Compound & System & Theory & Remark & Result \\
\hline
t-HfO$_{2}$:Ba (P42/nmc) with 3.12% Ba on the cation sublattice and 1.56% charge-compensating V_O on the O sublattice & coherent with the (111) plane of the polar phase at -3% biaxial strain, in its own most stable orientation, one SQS supercell (Hf$_{31}$BaO$_{63}$) & r2SCAN+rVV10 & the tetragonal cell is distorted, and is tetragonal only on average & effective CN of Ba 7.9; average bond length l$_{av}$ of Ba 2.588 Å; effective CN of Hf 6.6; average bond length l$_{av}$ of Hf 2.120 Å; effective CN of O 3.4; average bond length l$_{av}$ of O 2.125 Å \\
barium-doped ZrO$_{2}$, monoclinic P21/c polymorph, 3.12% cation-site substitution, 1.56% of O sites vacant as compensation & coherent with the (111) plane of the polar phase at +1% biaxial strain, in its own most stable orientation, one SQS supercell (Zr$_{31}$BaO$_{63}$) & r2SCAN+rVV10 & - & effective CN of Ba 6.4; average bond length l$_{av}$ of Ba 2.587 Å; effective CN of Zr 6.6; average bond length l$_{av}$ of Zr 2.133 Å; effective CN of O 3.3; average bond length l$_{av}$ of O 2.130 Å \\
barium-doped Hf$_{0.5}$Zr$_{0.5}$O$_{2}$, monoclinic P21/c polymorph, 3.12% cation-site substitution, 1.56% of O sites vacant as compensation & coherent with the (111) plane of the polar phase at 0% biaxial strain, in its own most stable orientation, one SQS supercell (Zr$_{16}$Hf$_{15}$BaO$_{63}$) & r2SCAN+rVV10 & the monoclinic phase is strongly distorted & effective CN of Ba 6.1; average bond length l$_{av}$ of Ba 2.546 Å; effective CN of Hf 6.2; average bond length l$_{av}$ of Hf 2.112 Å; effective CN of Zr 6.2; average bond length l$_{av}$ of Zr 2.132 Å \\
barium-doped Hf$_{0.5}$Zr$_{0.5}$O$_{2}$, monoclinic P21/c polymorph, 6.25% cation-site substitution, 3.12% of O sites vacant as compensation & coherent with the (111) plane of the polar phase at +2% biaxial strain, in its own most stable orientation, one SQS supercell (Hf$_{15}$Zr$_{15}$Ba$_{2}$O$_{62}$) & r2SCAN+rVV10 & - & effective CN of Ba 6.3; average bond length l$_{av}$ of Ba 2.601 Å; effective CN of Hf 6.5; average bond length l$_{av}$ of Hf 2.121 Å; effective CN of Zr 6.4; average bond length l$_{av}$ of Zr 2.135 Å \\